We ran DFT-r2SCAN on Ca2Sn3O8 (space group C2/m, No. 12) and found that its E_form is -2.34 eV per atom.

When Ba8In8O19 (space group Cm, No. 8) is calculated with r2SCAN+rVV10, the mass per unit volume is 6.42 g/cm^3, the energy relative to competing phases is 22 meV per atom and the E_coh is 5.00 eV per atom.

When RbCu3O2 (space group P-3m1) is calculated with DFT-r2SCAN, the mass per unit volume is 4.38 g/cm^3, the energy relative to competing phases is 10 meV per atom and the E_coh is 3.80 eV per atom.

When CsPbLaF6(110) surface (space group Imm2, No. 44) is calculated with DFT-r2SCAN, the ionization potential (IP) is 7.29 eV.

We ran DFT-HSE06 on MgB2O4 (space group C2/c, No. 15) and found that its theoretical minimum direct band gap is 9.05 eV.

We ran DFT-r2SCAN on Sc2OsPb (space group P4/mmm, No. 123) and found that its shear elastic modulus is 38 GPa and its Young's modulus E is 101 GPa.

When chalcopyrite ZnSiAs2 (space group I-42d, No. 122) (temperature: 100) is calculated with Boltzmann equation in r2SCAN+rVV10, the average lattice thermal conductivity at 100 K from the Boltzmann transport equation with r2SCAN is 94.78 W/m-K, the r2SCAN BTE phonon thermal conductivity κph in the direction of poorest heat conduction at 100 K is 92.14 W/m-K, the ratio of maximum to minimum directional lattice thermal conductivity at 100 K from the Boltzmann transport equation with the r2SCAN functional is 1.04 and the mean ratio of phonon line width to phonon frequency at 100 K (DFT-BTE, r2SCAN) is 0.11 %.

When Ca3Ga2O6 (space group P21, No. 4) is calculated with DFT-HSE06, the V/N is 15.3 Å³ per atom.

When SiC4N4H10 (space group C2/c, No. 15) is calculated with DFT-r2SCAN, the net magnetization is 0.00 Bohr magnetons per atom.

We ran DFT-HSE06 on BGO (Bi4Ge3O12) and found that its theoretical band gap Eg is 4.99 eV. As measured, it has a band gap of 4.1 eV (eulytite, 298 K, approximate).

When Ga2Se5 (space group C2/c, No. 15) is calculated with a calculation of effective masses (r2SCAN on HSE06+D3's structure, without spin-orbit coupling), the abs(Ec↑ − Ec↓) is 0.00 eV, the splitting between the lowest and next conduction bands at the conduction band minimum is 0.08 eV, the minimum splitting between the top two valence bands near the VBM is 0.00 eV, the effective hole mass mh* along the direction of smallest mass is 0.62 m₀, the depth of the highest opposite-spin valence state below the valence band maximum is 0.00 eV and the separation ΔE between the top valence band and the next lower band at the hole band edge is 0.00 eV.

When B20 OsSi is calculated with DFT-r2SCAN, the phonon thermal conductivity κph in the direction where it is highest, from the Boltzmann equation with r2SCAN at room temperature is 17.08 W/m-K.